According to DFT (PBEsol), Mo3CuAl2 [Pm, No. 6] (lattice fixed to that of Ti3CuAl2) has a near-Fermi-level density of states (DOS, window half-width ≈ 0.2 eV) of 0.746 states/eV per atom, a ħω_p (directional average) of 3.007 eV and a ρ0λ averaged over transport directions of 15.83 10⁻¹⁶ Ω m².

According to DFT-LDA, Mo2SiC [Imm2, No. 44] has a near-Fermi-level density of states (DOS, window half-width ≈ 0.2 eV) of 0.555 states/eV per atom and an avg. Fermi velocity vF of 3.855 10⁵ m/s.

According to DFT (PBEsol), Pt2CoAl [P4/mmm] has a near-Fermi-level density of states (DOS, window half-width ≈ 0.2 eV) of 1.069 states/eV per atom, an avg. Fermi velocity vF of 2.288 10⁵ m/s, a spin polarisation of the electronic states near the Fermi level of -63.40 %, a Voigt–Reuss–Hill shear modulus of 100.6 GPa, a Hill-averaged Young's modulus of 262.6 GPa and a stiffness matrix element C11 of 313.6 GPa.

At the LAK level, MoRh3Zn2 [P4/mmm, No. 123] shows a near-Fermi-level density of states (DOS, window half-width ≈ 0.2 eV) of 0.561 states/eV per atom.